Calculated properties

BaNbF6 in #12 by r²SCAN shifted to the HSE06 gap -> long-wavelength index of refraction 1.57, electronic dielectric constant 2.47, refractive index at 589 nm 1.58, birefringence in the long-wavelength limit 0.033, birefringence at 589 nm 0.033, absorption threshold for vertical transitions at α = 1 μm⁻¹ 5.94 eV
AgRhS2 in #11 by r²SCAN shifted to the HSE06 gap -> long-wavelength index of refraction 3.24, electronic dielectric constant 10.5, refractive index at 589 nm 4.20, birefringence in the long-wavelength limit 0.020, birefringence at 589 nm 0.356, absorption threshold for vertical transitions at α = 1 μm⁻¹ 1.96 eV
Ba3In2P4 in #58 by r²SCAN+rVV10 shifted to the HSE06 gap -> long-wavelength index of refraction 2.95, electronic dielectric constant 8.71, refractive index at 589 nm 3.40, birefringence in the long-wavelength limit 0.148, birefringence at 589 nm 0.505, absorption threshold for vertical transitions at α = 1 μm⁻¹ 1.45 eV
K6AtCl5 in #12 by r²SCAN shifted to the HSE06 gap + spin-orbit coupling -> long-wavelength index of refraction 1.61, electronic dielectric constant 2.59, refractive index at 589 nm 1.64, birefringence in the long-wavelength limit 0.002, birefringence at 589 nm 0.002, V_d 34
NaBiTeS in #160 by r²SCAN shifted to the HSE06 gap + spin-orbit coupling -> long-wavelength index of refraction 3.54, electronic dielectric constant 12.5, refractive index at 589 nm 3.96, birefringence in the long-wavelength limit 0.522, birefringence at 589 nm 0.111, absorption threshold for vertical transitions at α = 1 μm⁻¹ 1.16 eV
RaFeIO6 in #149 by r²SCAN shifted to the HSE06 gap -> long-wavelength index of refraction 1.84, electronic dielectric constant 3.40, refractive index at 589 nm 1.88, birefringence in the long-wavelength limit 0.070, birefringence at 589 nm 0.085, V_d 30
NaCd2GaF8 in Cmmm by r²SCAN shifted to the HSE06 gap -> long-wavelength index of refraction 1.47, electronic dielectric constant 2.15, refractive index at 589 nm 1.47, birefringence in the long-wavelength limit 0.025, birefringence at 589 nm 0.025, V_d 76
C26H29NO6 in P1 by r²SCAN+rVV10 shifted to the HSE06 gap -> long-wavelength index of refraction 1.72, electronic dielectric constant 2.95, refractive index at 589 nm 1.75, birefringence in the long-wavelength limit 0.110, birefringence at 589 nm 0.126, V_d 32